First-principles data

r²SCAN predicts that a substitutional As impurity at the In site in Ti₂InN MAX phase (As doping level: 12.5%) has a unit-cell parameter a of 3.063 angstrom, a unit cell dimension c of 13.88 angstrom, an average distance from the dopant site to its 12 nearest neighbors of 2.969 angstrom and a relative change in volume per atom of -1.409 %.
HSE06 gives the (110) surface of CuGa2AsSe2 (Cmc21) (11.9 Å film) an ionisation energy of 5.18 eV.
r²SCAN predicts that monoclinic Rh₄Ni (C2/m) (remark: doubtful) has a Voigt–Reuss–Hill shear modulus of 146.8 GPa, a polycrystalline Young's modulus (Hill) of 371.1 GPa, a Poisson's ratio from the Hill-averaged bulk and shear moduli of 0.264, a longitudinal sound velocity v_l (polycrystalline) of 6.223 km s⁻¹, a transverse sound velocity v_t of the polycrystalline aggregate of 3.525 km s⁻¹ and a θ_D from the mean sound velocity of 493.5 K.
MS2 predicts that V substituting for Sn in MgSnN2 (Pna21) (1 in 8) has a total spin moment m_s of the cell of 0.926 Bohr magnetons and a largest local spin magnetic moment μ_spin of 0.843 Bohr magnetons.
HSE06 gives tetragonal NiIn₆ (P4/mmm) an electronic DOS in a window of about ±0.4 eV centered on the Fermi energy of 0.409 states/eV per atom.
r2SCAN+SOC predicts that the (110) surface of tetragonal La₅CS₄ (I4/m) (19.3 Å thick film) has an electronic DOS in a window of about ±0.2 eV centered on the Fermi energy of 0.418 states/eV per atom.
PBEsol gives trigonal LaIrRhO₆ (P312) (remark: not the ground state) an electronic DOS in a window of about ±0.4 eV centered on the Fermi energy of 0.611 states/eV per atom, a spin polarization near the Fermi level of -10.97 %, a largest local spin magnetic moment μ_spin of 1.030 Bohr magnetons and a ΔE_mix vs. P3̄1m LaIr₂O₆ and P3̄1m LaRh₂O₆ of -22.14 meV per atom.
PBEsol gives a substitutional F impurity at the O site in orthorhombic Cs₂RbOCl (Cmcm) (substituted fraction x = 1/6) (remark: doubtful: the moment doesn't fit the electron count, so bands are partly filled on this k-mesh) a total spin moment m_s of the cell of 0.750 Bohr magnetons and a largest local spin magnetic moment μ_spin of 0.007 Bohr magnetons.
PET-MAD-S 1.6 (machine-learned potential) predicts that orthorhombic GeSnC₃ (Imm2) has an E_f of 1.10 eV atom⁻¹.
MACE-MPA-0 (machine-learned potential) predicts that tetragonal SrScHfPt₂ (I4̄m2) (remark: without LO-TO splitting) has a maximum zone-center phonon frequency (no LO-TO splitting) of 206 cm-1.
HSE06 predicts that a substitutional Se impurity at the As site (4-fold site) in monoclinic CdAs₄ (P2₁/c) (substituted fraction x = 1/24) has an electronic DOS in a window of about ±0.4 eV centered on the Fermi energy of 0.145 states/eV per atom.
HSE06 predicts that a substitutional Ti impurity at the Hf site (site 2 of 2) in hexagonal Hf₂Pt₃Ni₃ (P6₃/mmc) (substituted fraction x = 1/12) has a substitution energy of 0.71 eV.
r2SCAN+SOC predicts that the (100) surface of Mo3Al8 (C2/m) (9.0 Å film) has an E_surf of 2.44 J m-2.
r²SCAN predicts that monoclinic CaNb₁₁Au₄ (C2) (intermediate defect pair) has an electronic DOS in a window of about ±0.4 eV centered on the Fermi energy of 0.956 states/eV per atom and a defect–defect interaction energy (negative if attractive) of -0.114 eV.
r2SCAN+rVV10 gives a neutral Ca interstitial in CaFe2Ni3 (P6/mmm) (36-atom cell) an electronic DOS in a window of about ±0.4 eV centered on the Fermi energy of 0.505 states/eV per atom, a spin polarization near the Fermi level of -45.39 %, a total spin moment m_s of the cell of 43.77 Bohr magnetons and a largest local spin magnetic moment μ_spin of 3.029 Bohr magnetons.
PBEsol gives the (010) surface of monoclinic SrInClBr₂ (P2₁/m) (7.1 Å thick film) an electron affinity χ of 2.11 eV.